r2SCAN+rVV10 predicts that a film of LaPb3(100) on Nb4N5(001) has a work of separation (WoS) of 1.97 J m-2, a closest atomic contact across the interface of 2.53 Å and a contact potential difference Φ(LaPb3) − Φ(Nb4N5) of 0.21 eV.
r2SCAN+rVV10 predicts that Fm-3m MgO(100) on F-43m NbFeSb(100) has a work of separation (WoS) of 1.13 J m-2, a closest atomic contact across the interface of 1.92 Å and an interface dipole of -0.85 eV.
r2SCAN predicts that F-terminated diamond(110) contacted by NiB has an interface energy of -2.70 J m-2.
r2SCAN with HSE06 band edges predicts that GaN(000-1) contacted by VNi2 (remark: this method failed its lab check) has an E_c − E_F at the interface of 0.75 eV and an E_F − E_v at the interface of 2.40 eV.